Calculated properties

formula, space group, case, method, remark, shortest distance from Cl to the nearest Cl [Å], shortest distance from Cl to the nearest Cu [Å], shortest distance from Cl to the nearest Al [Å], shortest distance from Cu to the nearest Cu [Å], shortest distance from Cu to the nearest Al [Å], shortest distance from Al to the nearest Al [Å]
CuAl, C2/m, "randomly placed Cl atoms on Cu sites, 6.0 per 100 lattice sites, or 12% of the Cu sites", PBEsol, the lattice partly rebuilt itself on relaxing, 2.80, 2.26, 2.21, 2.39, 2.28, 2.57